Simulation summary

Task: estimate the PBEsol result for H sitting interstitially at the (011) twin boundary in TiSi2 (C54 structure) (one solute per 1.13 nm² of boundary, lattice parameters ordered a < b < c) (remark: not checked against measurements).
Answer: ground-state-site segregation energy from an interstitial site in bulk TiSi2 (negative if energetically favourable) -0.47 eV

Q: What does PBEsol give for interstitial N at the coincidence interface of C54 TiSi2(001) with Si-terminated 3C-SiC(111) (one solute atom per 0.59 nm², matched at 3:7 surface cells, rotated by 10.7°, SiC strained by 1.6% and 1%, with a the shortest axis and c the longest) (remark: not checked against measurements; an idealized interface, with no sites tried inside the SiC)?
A: The ground-state-site segregation energy from an interstitial site in bulk TiSi2 (negative if energetically favourable) is -2.30 eV.